First-principles data

Mn at the Σ3 (111)[1-10] symmetric tilt grain boundary in fcc Rh, one solute atom per 0.75 nm² | RPBE (remark: the same calculation in r2SCAN missed its lab check) | energy change on moving the solute from a substitutional site in bulk Rh to the most stable segregation site: -0.06 eV